Computed values

With r2SCAN, we obtain for monoclinic BaTe4O9 (C2/c) a NN Te–O separation of 1.83 Å and a NN Ba–O separation of 2.66 Å.

Calculations on monoclinic (NH4)2Pd(C2O4)2·2H2O (P21/c) with r²SCAN+rVV10 yield a NN H–O separation of 0.97 Å, a NN N–H separation of 1.03 Å, a NN C–O separation of 1.22 Å and a NN Pd–O separation of 2.01 Å.

Calculations on tetragonal Sr2ZnTe2F2 (P-4m2) with r2SCAN yield a NN Sr–F separation of 2.51 Å and a NN Zn–Te separation of 2.66 Å.

Calculations on tetragonal intermetallic ScHfAg4 (P4/mmm) with r2SCAN yield a nearest-neighbour spacing d(Ag–Ag) of 2.88 Å, a NN Hf–Ag separation of 2.91 Å and a NN Sc–Ag separation of 2.91 Å.

Calculations on tetragonal intermetallic TaNb2V (P4/mmm) with r2SCAN yield a NN Nb–V separation of 2.79 Å and a NN Ta–Nb separation of 2.85 Å.

Calculations on monoclinic Tl3Sr2PaTe6 (thallium strontium protactinium telluride) (C2/m) with r²SCAN+rVV10 yield a NN Pa–Te separation of 3.01 Å, a NN Sr–Te separation of 3.29 Å and a NN Tl–Te separation of 3.39 Å.

Calculations on Gd2GeWO8 (I-4) with r2SCAN yield a NN Ge–O separation of 1.78 Å, a NN W–O separation of 1.79 Å and a NN Gd–O separation of 2.37 Å.

With r2SCAN, we obtain for Zr2IrPdCu2Al2 (P-4m2) a NN Cu–Al separation of 2.72 Å, a NN Ir–Al separation of 2.72 Å, a NN Zr–Cu separation of 2.72 Å, a NN Zr–Ir separation of 2.72 Å and a NN Zr–Pd separation of 2.74 Å.

Calculations on monoclinic NdSmBr3 (neodymium samarium bromide) (C2/m) with r²SCAN+rVV10 yield a NN Nd–Br separation of 2.92 Å and a NN Sm–Br separation of 2.95 Å.

Calculations on monoclinic C14H10CdO6 (P2/c) with r²SCAN+rVV10 yield a NN H–O separation of 0.98 Å, a NN H–C separation of 1.08 Å, a NN C–O separation of 1.26 Å, a nearest-neighbour spacing d(C–C) of 1.38 Å and a NN Cd–O separation of 2.23 Å.

With r²SCAN+U, we obtain for monoclinic ScW4O12 (scandium tungsten oxide) (C2/m) a NN W–O separation of 1.90 Å and a NN Sc–O separation of 2.15 Å.

With r2SCAN, we obtain for orthorhombic intermetallic Ba3Zn4Sn4 (Immm) a NN Zn–Sn separation of 2.65 Å and a NN Ba–Zn separation of 3.51 Å.

With r2SCAN, we obtain for tetragonal intermetallic Ag2AuIn (I-4m2) a nearest-neighbour spacing d(Ag–Ag) of 2.93 Å, a NN Ag–Au separation of 2.93 Å and a NN Ag–In separation of 2.93 Å.

With r²SCAN+U, we obtain for cubic Ca6Fe7V3O24 (calcium iron vanadium oxide) (I-43d) a NN V–O separation of 1.72 Å, a NN Fe–O separation of 1.87 Å and a NN Ca–O separation of 2.36 Å.

Calculations on tetragonal TlPb2BrF4 (P4/mmm) with r2SCAN yield a NN Pb–F separation of 2.36 Å, a NN Tl–F separation of 2.83 Å and a NN Pb–Br separation of 3.52 Å.

Calculations on orthorhombic intermetallic LaCo6Ga6 (Immm) with r2SCAN yield a nearest-neighbour spacing d(Co–Co) of 2.49 Å, a NN Co–Ga separation of 2.52 Å and a NN La–Ga separation of 3.00 Å.